HSE06 gives wurtzite-type AlN with magnesium substituted on 25% and molybdenum on 8.33% of the cation sites (stress-free, one quasi-random Al32Mg12Mo4N48 cell) (remark: the same calculation in r2SCAN+rVV10 missed its lab check) an ordinary component of the high-frequency dielectric tensor, E ⊥ c of 4.80 and an ion-clamped dielectric constant parallel to c of 5.03.

r2SCAN gives an O atom (neighbours Ga at 1.84 Å (which has 4 O), Ga at 1.85 Å (4 O), In at 2.16 Å (5 O); 2.94 Å from the defect) at an O vacancy (charge 0; the missing O was bonded to 2 Ga and 1 Zn; nearest metals Zn at 1.4 Å, Ga at 1.7 Å, Ga at 2.8 Å, Ga at 3.6 Å and In at 3.7 Å) in low-density amorphous InGaZnO4 (5.24 g/cm³) (remark: such values missed their lab check; a learned potential made the glass) a ¹⁷O QCC (C_Q) of 5.67 MHz and an electric field gradient asymmetry parameter of 0.43.

r²SCAN+rVV10 gives wurtzite-type GaN (stress-free, lowest unconstrained path found for polarization reversal in 48 formula units) (remark: not checked against measurements) a polarization switching barrier of 126.2 meV per formula unit.

r²SCAN ΔSCF on r²SCAN+rVV10 geometries predicts that a surface Hf atom (bonded to 6 O and 2 H, and to B of the adsorbate; 1.3 Å below the adsorbate-free surface's top heavy atom) beside reacted B2H6 (rearranged) on clean (-111) face of HfO2 in the monoclinic phase (coverage 0.76 per nm²) (remark: its lab check passed, but had no case like this; other products may be lower; less sure for a transition metal in a compound) has a Hf 4f7/2 chemical shift referenced to the substrate's own Hf 4f7/2 line of 0.11 eV, an initial-state contribution to the Hf 4f7/2 core-level shift relative to the substrate peak of 0.07 eV and a ΔBE_final(Hf 4f7/2) vs. substrate peak of 0.04 eV.

ωB97M-V/SMD//B3LYP-D4 gives neutral In–O bond hydrolysis in InF2(H2O)–OIn(OH)2(H2O) (In2O3 cluster model) in water (3 further explicit waters, in pure water, hydrolysis) (remark: this method missed its lab check; the metal has fewer neighbors than in many solids, so may react far more easily than its film; the metal may hold too few waters; ωB97M-V's barriers on metals are below measured ones; forms with a further bridge, which can be much lower, were left out) an in vacuo electronic energy contribution to the free energy of activation at 25 °C of 41.0 kJ mol⁻¹, an implicit solvation term in ΔG‡ (25 °C) of 13.8 kJ mol⁻¹, a ZPE contribution to ΔG‡ at 25 °C of -3.2 kJ mol⁻¹, a thermal correction to ΔH‡ at 25 °C (ZPE not included) of -2.2 kJ mol⁻¹ and a ΔG‡ − ΔH‡ at 25 °C (entropic term, −TΔS‡) of 3.2 kJ mol⁻¹.

r2SCAN gives Li on Ga's site next to interstitial H in beta-Ga2O3 [C2/m] (charge +1, at a 4-fold site of Ga, Cs symmetry, local vibrational mode: the highest of 2 found about its light atoms, mainly a stretch of O-H) (remark: further local modes may be missing) a harmonic frequency shift on replacing the defect's hydrogen with deuterium of -996.2 cm⁻¹, a harmonic isotopic frequency ratio ω_H/ωD (D substituted for the H atom of the defect) of 1.374 and a harmonic isotopic shift on replacing ¹⁶O with ¹⁸O at a site 0.97 Å from the defect's H of -11.7 cm⁻¹.

r²SCAN on HSE06 geometries gives interstitial Zn in diamond cubic Si [Fd-3m] (charge +1, spin 1/2, about Td symmetry, nucleus: Si with 4 Si at 2.35 to 2.36 Å, 9.73 Å from the atom with the most spin, mean of 12 alike) (remark: probably depends on the cell's size) an atomic spin population (Voronoi partitioning) of 0.005 electrons.

ωB97M-V//PBE0-D3(BJ) gives the gas-phase reaction AlH2(hmds) → AlH + SiMe3(NHSiMe3) (hmds: bis(trimethylsilyl)amido) (remark: not checked against measurements) a molar enthalpy of reaction, Δ_rH_m, at 298 K of 209.4 kJ mol⁻¹, a Gibbs free energy change of the reaction at 298 K and 1 bar of 164 kJ mol⁻¹, a Gibbs free energy change of the reaction at 500 K and 1 bar of 132 kJ mol⁻¹ and a Gibbs free energy change of the reaction at 700 K and 1 bar of 102 kJ mol⁻¹.

r²SCAN+rVV10 gives one H2 molecule in a-MgSiO3 (at one cell's lowest site, centred 2.22 Å from the nearest atom of the undisturbed glass, closest contact H to Mg 2.21 Å, at rest) (remark: a learned potential made the glass) a QTAIM charge of the molecule of -0.01 e, a molecular bond distance d_mol of 0.752 Å, a greatest distance moved by any atom of the glass of 0.08 Å and a strain energy E_strain of the host glass of 0.04 eV.

transition-state theory on r²SCAN+rVV10 gives the reaction [C5H14NSi]* + MoO2Cl2 → Cl* + [C5H14NSi]MoO2Cl* at a full inhibitor layer of (dimethylamino)trimethylsilane (bound by SiMe3(NMe2) → SiC5H14N* + ½ H2; 2.0 per nm²) on bare Co(0001) surface (1.47 nm² cell, gas at 10 Pa) (remark: not checked against measurements; an upper limit; with estimated vibrations) a lg of the reactive collision probability at the surface at 400 °C of 0.0.

r²SCAN+rVV10 gives a lone Ru adatom on the Si-alloyed Mo(110) surface, with Si in 25% of top-layer sites (remark: not checked against measurements; the added element's arrangement is assumed) a lowest-barrier direction's hop activation energy of 0.969 eV and an Ea (exchange mechanism, adatom with surface atom) of 0.841 eV.

HISS predicts that the N-Si pair (N(Ge)–Si(Ge)) in Ge (net spin 1 μB at charge 0 and 0 μB at charge -1) (remark: this method missed its lab check) has a (0/-) charge transition level above the VBM of 0.53 eV and a (0/-) charge transition level below the CBM of 0.54 eV.

transition-state theory on HSE06-D3(BJ)//r²SCAN+rVV10 gives tetrakis(dimethylamido)hafnium adsorbed on a full inhibitor layer of aniline (bound by aniline + OH* → C6H6N* + H2O; 4.2 per nm²), less one molecule per cell, on Cu2O(100) with 5.6 bridging OH per nm² (a model of copper's native oxide) (1.43 nm² cell) (remark: not checked against measurements; with estimated vibrations) a kB T² d ln k_des/dT for molecular desorption at 250 °C of 0.89 eV, a log10 of the rate coefficient for molecular desorption in s⁻¹ at 150 °C of 8.4, a log10 of the rate coefficient for molecular desorption in s⁻¹ at 250 °C of 10.5 and a log10 of the rate coefficient for molecular desorption in s⁻¹ at 350 °C of 11.9.

RPBE predicts that the F-vacancy pair (F(N)–V(N)) in TiN (in the lowest form on its migration path) (remark: a rival form or path lies close; not checked against measurements) has a relaxation volume ΔV_rel of 5.0 Å³.

transition-state theory on rev-vdW-DF2//r²SCAN+rVV10 gives methanesulfonic acid adsorbed on bare W(110) surface (1.13 nm² cell, gas at 10 Pa) (remark: this method missed its lab check on desorption; a lower, reacted state exists) a log10 of the equilibrium fractional coverage by the intact molecule at 250 °C, ignoring reactions of -3.4.

HSE06 on r²SCAN+rVV10 geometries gives polar orthorhombic (Pca21) HfO2 with Sc on 6.25% of the cation sites and compensating vacancies on 1.56% of the O sites ((111) film at +3% biaxial strain, one quasi-random Hf30Sc2O63 cell) (remark: not checked against measurements) a computed energy gap (counting any defect levels) of 5.2 eV.

PBEsol predicts that the Si surface vacancy on CsCl-structured OsSi(111) with Si termination (ideal cut, lowest-energy termination) (remark: not checked against measurements; this ideal face wouldn't be stable in equilibrium) has an effective formation energy for the stoichiometric composition of the bulk at 300 °C, relative to that bulk of 1.88 eV.

ωB97M-V//ωB97X-D3(BJ) predicts that the gas-phase dissociative ionization e⁻ + LaMe2(OH) → LaMe2⁺ + OH + 2 e⁻ (remark: not checked against measurements) has a minimum energy thermochemically required for the reaction at 0 K of 10.51 eV.

r²SCAN+rVV10 gives adsorbed SiI4 on clean NiAl(110) (coverage 1.08 per nm², intact) (remark: at best metastable, as a reacted form is lower in r2SCAN+rVV10) a deformation energy of the surface of 0.12 eV, an adsorbate preparation energy of 0.10 eV, an interaction energy between the deformed adsorbate and the deformed surface of -0.95 eV, a ΔEc,nl on adsorption (nonlocal dispersion term) of -0.55 eV, a change in zero-point energy upon adsorption of 0.00 eV and a highest harmonic vibrational frequency of the adsorbate of 395 cm⁻¹.

PBEsol on HSE06 geometries gives a Zr interstitial in monoclinic ZrO2 [No. 14] (charge +1, spin 1/2, about C1 symmetry, nucleus: Zr with 7 O at 2.13 to 2.44 Å and 2 Zr at 2.57 to 2.76 Å, part of the defect and with the most spin) (remark: hardly checked against measurements for such a metal; much of the isotropic part may be the PAW potential's error; the isotropic part is numerically unsure by about 3 MHz; the orbital term is left out, and may be large; the isotropic part lacks core polarization) a ⁹¹Zr Fermi contact term A_iso of -24.7 MHz.

PBE0-D3(BJ) gives the gas-phase reaction BCl3(NH3) → BCl3 + NH3 a B-L bond length in the reactant (L = leaving ligand, bound through N) of 1.612 Å, a total Wiberg-Mayer bond order to the dissociating ligand of 0.71, a relaxed stretching force constant of the bond being broken of 218 N/m, an atoms-in-molecules (AIM) charge on the leaving ligand in the reactant of 0.09 e and an unrelaxed electronic dissociation energy of 216 kJ mol⁻¹.

CCSD(T)//PBE0-D3(BJ) predicts that the gas-phase reaction Ga(vinyl)3 → GaH(vinyl)2 + C2H2 (remark: not checked against measurements) has a ΔH‡_298K for a single step of 222.5 kJ mol⁻¹.

r²SCAN+rVV10 gives the reaction O-Zr(C5H5)(NMe2)2* + H → O-Zr(C5H5)(NMe2)* + HNMe2 (ligand's removal by a hydrogen atom; following O-H* + ZrCp(NMe2)3 → O-Zr(C5H5)(NMe2)2* + HNMe2; the grafted Zr is bonded to one O of the surface) on alpha-cristobalite SiO2 (101) surface, single silanol coverage 4.9 /nm² (1.63 nm² cell) a zero-point correction to ETS, with the separated reactants as the zero of energy of 0.14 eV.

r²SCAN-D4/SMD//B3LYP-D4 predicts that aqueous Si-O scission with F⁻ as the etching species (SiF3-OSiH3 cluster for SiO2) (3 further explicit waters, etchant at 1 mol/L, associative path) (remark: this method missed its lab check) has a Gibbs free energy of the reactant complex relative to the separated reactants at 25 °C of 43.3 kJ mol⁻¹, a relative Gibbs energy of intermediate 1 (adduct, 25 °C, separated reactants = 0) of -31.2 kJ mol⁻¹, a Gibbs free energy change ΔG on going from the separated reactants to the second TS (Si–O bond formation) at 25 °C of -14.6 kJ mol⁻¹, a Gibbs free energy of the second intermediate (adduct) relative to the separated reactants at 25 °C of -32.5 kJ mol⁻¹, a relative free energy of TS3 (3 H transfers, 25 °C, isolated reactants = 0) of -6.0 kJ mol⁻¹ and a Gibbs free energy of the third intermediate (adduct) relative to the separated reactants at 25 °C of -10.8 kJ mol⁻¹.